When trigonal zirconium(IV) sulfide (ZrS2) (P-3m1, No. 164) is calculated with r²SCAN+rVV10, the energy per unit area required to peel a layer from the bulk is 18.0 meV/Å^2, the E_exf is 70 meV atom⁻¹, the monolayer ionization potential is 6.79 eV and the monolayer electron affinity χ is 5.27 eV.
When monoclinic Tl2IrI2Br4 (C2/m, No. 12) is calculated with r²SCAN+rVV10, the energy per unit area required to peel a layer from the bulk is 19.3 meV/Å^2, the E_exf is 93 meV atom⁻¹, the N(EF) of the monolayer is 0.60 per eV per atom, the monolayer WF is 5.85 eV and the monolayer thickness t (top to bottom atomic plane) is 4.25 angstrom.
We ran r²SCAN+rVV10 on HfNbTe4 (C2/m) and found that its energy per unit area required to peel a layer from the bulk is 22.8 meV/Å^2, its E_exf is 96 meV atom⁻¹, its exfoliation energy E_exf referenced to a more stable stacking sequence is 23.0 meV/Å^2, its N(EF) of the monolayer is 0.46 per eV per atom and its monolayer WF is 4.83 eV.
When rhombohedral Ce2SeCl2F2 (R-3m, No. 166) is calculated with r²SCAN+rVV10, the energy per unit area required to peel a layer from the bulk is 13.0 meV/Å^2, the E_exf is 28 meV atom⁻¹, the monolayer ionization potential is 5.71 eV and the monolayer electron affinity χ is 4.72 eV.
When MnCrS4 (P2/m) is calculated with r²SCAN+rVV10, the energy per unit area required to peel a layer from the bulk is 25.9 meV/Å^2, the E_exf is 85 meV atom⁻¹, the N(EF) of the monolayer is 0.38 per eV per atom, the monolayer WF is 6.37 eV and the net magnetisation M of the isolated layer is 5.15 μB per formula unit.
When rhombohedral Te2O3F3 (R-3, No. 148) is calculated with r²SCAN+rVV10, the energy per unit area required to peel a layer from the bulk is 26.2 meV/Å^2, the E_exf is 77 meV atom⁻¹ and the interlayer binding energy without relaxation of the isolated layer is 32.3 meV/Å^2.
We ran r²SCAN+rVV10 on monoclinic In2Sn2S5 (C2/m, No. 12) and found that its energy per unit area required to peel a layer from the bulk is 20.8 meV/Å^2, its E_exf is 61 meV atom⁻¹ and its interlayer binding energy without relaxation of the isolated layer is 26.3 meV/Å^2.
When orthorhombic Cr2Se2ICl (Pmm2, No. 25) is calculated with r²SCAN+rVV10, the energy per unit area required to peel a layer from the bulk is 16.1 meV/Å^2, the E_exf is 49 meV atom⁻¹, the vacuum level difference between the two sides of the monolayer is 0.65 eV and the net magnetisation M of the isolated layer is 6 μB per formula unit.
We ran r²SCAN+rVV10 on triclinic CeS2I2 (P-1, No. 2) and found that its energy per unit area required to peel a layer from the bulk is 12.7 meV/Å^2, its E_exf is 63 meV atom⁻¹ and its monolayer ionization potential is 6.42 eV.
When monoclinic TiTaF (Cm, No. 8) is calculated with r²SCAN+rVV10, the energy per unit area required to peel a layer from the bulk is 22.5 meV/Å^2, the E_exf is 28 meV atom⁻¹, the N(EF) of the monolayer is 0.74 per eV per atom, the monolayer WF is 4.73 eV and the monolayer thickness t (top to bottom atomic plane) is 9.47 angstrom.
When YCrBr6 (C2) is calculated with r²SCAN+U+rVV10, the energy per unit area required to peel a layer from the bulk is 11.6 meV/Å^2, the E_exf is 57 meV atom⁻¹, the monolayer ionization potential is 7.50 eV and the monolayer electron affinity χ is 5.02 eV.
When monoclinic gallium(I) bromide (GaBr) (C2/m, No. 12) is calculated with r²SCAN+rVV10, the energy per unit area required to peel a layer from the bulk is 9.7 meV/Å^2, the E_exf is 49 meV atom⁻¹, the monolayer ionization potential is 4.82 eV, the monolayer electron affinity χ is 3.83 eV and the monolayer thickness t (top to bottom atomic plane) is 3.75 angstrom.
When hexagonal BaCu (P63/mmc, No. 194) is calculated with r²SCAN+rVV10, the energy per unit area required to peel a layer from the bulk is 38.8 meV/Å^2, the E_exf is 165 meV atom⁻¹, the N(EF) of the monolayer is 0.89 per eV per atom, the monolayer WF is 2.84 eV and the monolayer thickness t (top to bottom atomic plane) is 4.12 angstrom.
When orthorhombic FeVTe4 (Pmn21, No. 31) is calculated with r²SCAN+rVV10, the energy per unit area required to peel a layer from the bulk is 23.3 meV/Å^2, the E_exf is 89 meV atom⁻¹, the N(EF) of the monolayer is 0.29 per eV per atom, the monolayer WF is 4.79 eV and the net magnetisation M of the isolated layer is 0.62 μB per formula unit.
We ran r²SCAN+rVV10 on monoclinic GeIrS4 (C2/m, No. 12) and found that its energy per unit area required to peel a layer from the bulk is 23.4 meV/Å^2, its E_exf is 82 meV atom⁻¹, its exfoliation energy E_exf referenced to a more stable stacking sequence is 29.9 meV/Å^2, its N(EF) of the monolayer is 0.59 per eV per atom and its monolayer WF is 6.46 eV.
When orthorhombic Cd(NO3)(OH)·H2O (Pbca, No. 61) is calculated with r²SCAN+rVV10, the energy per unit area required to peel a layer from the bulk is 27.3 meV/Å^2, the E_exf is 41 meV atom⁻¹, the interlayer binding energy without relaxation of the isolated layer is 35.7 meV/Å^2, the monolayer ionization potential is 7.75 eV and the monolayer electron affinity χ is 3.78 eV.
When orthorhombic SrBr3 (Pmmn, No. 59) is calculated with r²SCAN+rVV10, the energy per unit area required to peel a layer from the bulk is 11.3 meV/Å^2, the E_exf is 36 meV atom⁻¹, the exfoliation energy E_exf referenced to a more stable stacking sequence is 14.4 meV/Å^2, the N(EF) of the monolayer is 0.11 per eV per atom and the monolayer WF is 6.15 eV.
We ran r²SCAN+rVV10 on orthorhombic diphosphorus trisulfide (P2S3) (Pmn21, No. 31) and found that its energy per unit area required to peel a layer from the bulk is 12.2 meV/Å^2, its E_exf is 58 meV atom⁻¹, its exfoliation energy E_exf referenced to a more stable stacking sequence is 12.8 meV/Å^2 and its monolayer ionization potential is 6.31 eV.
We ran r²SCAN+rVV10 on triclinic C12H8CdN8S2 (P-1, No. 2) and found that its energy per unit area required to peel a layer from the bulk is 20.0 meV/Å^2, its E_exf is 43 meV atom⁻¹, its monolayer ionization potential is 5.87 eV and its monolayer electron affinity χ is 3.10 eV.
When TlHg2PuBr8 (P-1) is calculated with r²SCAN+rVV10, the energy per unit area required to peel a layer from the bulk is 12.8 meV/Å^2, the E_exf is 70 meV atom⁻¹ and the monolayer ionization potential is 5.82 eV.
When monoclinic lithium tellurite (Li2TeO3) (C2/c, No. 15) is calculated with r²SCAN+rVV10, the energy per unit area required to peel a layer from the bulk is 18.3 meV/Å^2, the E_exf is 36 meV atom⁻¹ and the monolayer ionization potential is 5.71 eV.
We ran r²SCAN+rVV10 on monoclinic Ti2SbSe6 (C2/m, No. 12) and found that its energy per unit area required to peel a layer from the bulk is 18.1 meV/Å^2, its E_exf is 71 meV atom⁻¹, its exfoliation energy E_exf referenced to a more stable stacking sequence is 19.9 meV/Å^2, its N(EF) of the monolayer is 0.21 per eV per atom and its monolayer WF is 5.64 eV.
We ran r²SCAN+rVV10 on triclinic C13H10Ag3As2NO5 (P-1, No. 2) and found that its energy per unit area required to peel a layer from the bulk is 16.4 meV/Å^2, its E_exf is 15 meV atom⁻¹, its monolayer ionization potential is 4.25 eV, its monolayer electron affinity χ is 1.83 eV and its monolayer thickness t (top to bottom atomic plane) is 16.25 angstrom.
We ran r²SCAN+rVV10 on CdBrCl (R3m) and found that its energy per unit area required to peel a layer from the bulk is 12.3 meV/Å^2, its E_exf is 54 meV atom⁻¹, its vacuum level difference between the two sides of the monolayer is 0.13 eV, its monolayer thickness t (top to bottom atomic plane) is 3.01 angstrom and its monolayer strain on release from the crystal is -0.2 %.
When tetragonal indium bismuthide (InBi) (P4/nmm, No. 129) is calculated with r²SCAN+rVV10, the energy per unit area required to peel a layer from the bulk is 33.1 meV/Å^2, the E_exf is 196 meV atom⁻¹, the interlayer binding energy without relaxation of the isolated layer is 40.5 meV/Å^2, the N(EF) of the monolayer is 0.36 per eV per atom and the monolayer WF is 4.22 eV.
When monoclinic gallium(II) telluride (GaTe) (C2/m, No. 12) is calculated with r²SCAN+rVV10, the energy per unit area required to peel a layer from the bulk is 12.7 meV/Å^2, the E_exf is 66 meV atom⁻¹ and the monolayer ionization potential is 5.19 eV.
When rhombohedral Sr2CuSi (R3m, No. 160) is calculated with r²SCAN+rVV10, the energy per unit area required to peel a layer from the bulk is 53.1 meV/Å^2, the E_exf is 204 meV atom⁻¹, the N(EF) of the monolayer is 1.07 per eV per atom, the monolayer WF is 3.04 eV and the net magnetisation M of the isolated layer is 0.68 μB per formula unit.
We ran r²SCAN+rVV10 on rhombohedral antimony arsenide (SbAs) (R-3m, No. 166) and found that its energy per unit area required to peel a layer from the bulk is 20.1 meV/Å^2, its E_exf is 143 meV atom⁻¹ and its interlayer binding energy without relaxation of the isolated layer is 31.4 meV/Å^2.
We ran r²SCAN+rVV10 on triclinic BaCuGa (P-1, No. 2) and found that its energy per unit area required to peel a layer from the bulk is 35.7 meV/Å^2, its E_exf is 112 meV atom⁻¹, its N(EF) of the monolayer is 0.74 per eV per atom, its monolayer WF is 2.29 eV and its monolayer thickness t (top to bottom atomic plane) is 5.23 angstrom.
When rhombohedral Ti3VS8 (R-3m, No. 166) is calculated with r²SCAN+rVV10, the energy per unit area required to peel a layer from the bulk is 19.2 meV/Å^2, the E_exf is 63 meV atom⁻¹, the exfoliation energy E_exf referenced to a more stable stacking sequence is 22.1 meV/Å^2, the N(EF) of the monolayer is 0.29 per eV per atom and the monolayer WF is 6.05 eV.
We ran r²SCAN+rVV10 on Ni2VS3 (P21/m) and found that its energy per unit area required to peel a layer from the bulk is 24.3 meV/Å^2, its E_exf is 69 meV atom⁻¹, its N(EF) of the monolayer is 0.52 per eV per atom, its monolayer WF is 5.45 eV and its net magnetisation M of the isolated layer is 0.46 μB per formula unit.
When orthorhombic Sr2NiRhGe2 (Ibam, No. 72) is calculated with r²SCAN+rVV10, the energy per unit area required to peel a layer from the bulk is 54.4 meV/Å^2, the E_exf is 149 meV atom⁻¹, the N(EF) of the monolayer is 0.73 per eV per atom, the monolayer WF is 2.69 eV and the monolayer thickness t (top to bottom atomic plane) is 5.22 angstrom.